{"formula": "reaction CO2* → CO* + O* on Ni-terminated δ-Ni2Si(100) (axes b < a < c) precovered with 5.7 CO per nm²", "case": "periodic surface cell of 1.05 square nanometres", "xc": "r2SCAN+rVV10//rev-vdW-DF2", "remark": "the same calculation in rev-vdW-DF2 missed its lab check on clean surfaces' barriers; the layer rearranges into a higher form than its reference, and a lower one may exist; it binds differently on the clean surface", "energy of the transition state less that on the clean surface, both relative to the gas [eV]": 0.33}
{"formula": "α-cristobalite SiO2(101) surface with 4.9 single silanol groups per nm²", "case": "band of the Mo-Cl stretch of Cl bonded to Mo (one mode per cell) at the reacting site after the step O-MoCl4* + BEt3 → O-MoEtCl3* + BEt2Cl (earlier: MoCl5 binds at O-H and loses Cl as HCl), slab model with a cell area of 1.6 nm²", "xc": "GGA-PBEsol", "remark": "not checked against measurements; the product may have lower forms; less sure, as it couples to atoms that were held", "infrared intensity (per cell, field normal to the surface) [km/mol]": 0.9}
{"formula": "antiferrodistortive strontium titanate", "case": "F-Al pair (FO–AlTi), charge +1, spin 1/2, on the O site with 4 Sr and 2 Ti at a mean 2.49 Å, about C1 symmetry, nucleus: F with 1 Al at 2.00 Å, 1 Ti at 2.20 Å and 2 Sr at 2.64 to 2.72 Å, part of the defect, 2.64 Å from the atom with the most spin", "xc": "r2SCAN on HSE06 geometries", "remark": "some of the distortion may be the host's own", "net spin on the atom (in its Voronoi cell) [electrons]": -0.003}
{"formula": "Zn-Zr co-doped h-BN-like GaN (8.33% Zn, 8.33% Zr of cation sites), constrained to be planar", "case": "in-plane cell vectors of the wurtzite phase's (0001) plane scaled by 0% biaxial strain, one special quasi-random Ga40Zn4Zr4N48 cell", "xc": "r2SCAN meta-GGA", "remark": "not checked against measurements", "energy relative to the wurtzite film [meV per formula unit]": 441.3}
{"formula": "Re_3/ZnO(10-10) (wurtzite, bare surface)", "case": "lowest-energy structure found, unreacted with the surface", "xc": "r2SCAN+rVV10", "remark": "this method missed its lab check; rests on an intact structure that is metastable against reacting with the surface; the flat form may be barely stable, or a saddle", "binding energy per atom against isolated adatoms (positive if bound) [eV]": 2.11, "energy to detach one atom as an isolated adatom [eV]": 2.83, "energy per atom relative to the bulk metal [eV]": 3.69, "binding energy per atom against free atoms (positive if bound) [eV]": 4.27}
{"formula": "CdF2 (111) surface", "case": "reaction Cd* + 2 F* + NH3(g) → Cd vacancy + CdF2(NH3)(g) at a top Cd atom (originally bonded to 7 F), in-plane supercell area: 1.50 nm2", "xc": "ωB97M-V//r2SCAN+rVV10", "remark": "not checked against measurements", "overall reaction energy per atom removed [eV]": 3.92}
{"formula": "gallium phosphide (GaP)", "case": "native P interstitial (P_i), net spin moment: 0 μB for charge +1, 1 μB for charge 0, metastable defect configuration for charge +1", "xc": "DD-r2SCAN", "mass-weighted displacement ΔQ between the charge states (+1/0) [amu^½ Å]": 4.46, "largest displacement of an atom between the charge states (+1/0) [Å]": 0.35}
{"formula": "a 6-layer stack of WSe2 in AbA BcB AbA CaC BcB CaC stacking", "case": "sites lettered from the bottom, anions in capitals", "xc": "DFT-LDA", "remark": "not checked against measurements", "valence band maximum relative to the vacuum above [eV]": -4.986, "conduction band minimum relative to the vacuum above [eV]": -4.091}
{"formula": "the gas-phase ligand exchange Nb(CH3)3Cl2 + SiH3N(CH3)2 → Nb(N(CH3)2)(CH3)3Cl + SiH3Cl", "xc": "r2SCAN-D4//ωB97X-D3(BJ)", "remark": "not checked against measurements", "reaction enthalpy at 298 K [kJ/mol]": 19.7}
{"formula": "interstitial H in amorphous In-Ga-Mg oxide (In:Ga:Mg = 1:1:1)", "case": "154-atom sample no. 3", "xc": "HISS", "remark": "a learned potential made the glass; the activation energy is too high, to judge by measurements on In-Ga-Zn oxides", "long-range migration barrier from the deepest site (charge +1) [eV]": 1.53}
{"formula": "molybdenum disulfide (MoS2)", "case": "S primary knock-on atom (PKA), 2H phase, Mo coordination 3, 150 atoms, 0 K, r2SCAN+rVV10 a and c, recoil ~3° from the direction of one bond, toward the neighbour, 3° from the nearest bond, polar angle 47° from c, impact parameter 0.1 Å relative to the Mo atom 2.4 Å ahead, one trajectory, recoil energy 24.8 eV", "xc": "r2SCAN molecular dynamics", "distance of the struck atom from its site (at 3.71 fs) [Å]": 0.45, "distance of the struck atom from its site (at 5.69 fs) [Å]": 0.67, "distance of the struck atom from its site (at 7.98 fs) [Å]": 0.88, "distance of the struck atom from its site (at 12.42 fs) [Å]": 1.00, "distance of the struck atom from its site (at 18.01 fs) [Å]": 0.73, "distance of the struck atom from its site (at 26.26 fs) [Å]": 0.23}
{"formula": "oxidation of the Ge–Si bond in SiGe (modeled by the cluster GeH(OH)2-SiH3) by H2O2 combined with HF in aqueous solution", "case": "stepwise oxidation mechanism, with 3 additional explicit waters, etchant as a preformed complex at 1 M", "xc": "PBE0-D3(BJ)/SMD//B3LYP-D4", "remark": "this method missed its lab check; the change with temperature is unreliable; B3LYP-D4 and ωB97M-V disagree, so the saddle may be misplaced; ωB97M-V's barriers for Ge and SiGe are far above those from measured etch rates", "log10 of the Eyring rate per bond in s⁻¹ (80 °C, 1 mol/L of preassociated etchant)": 1.4}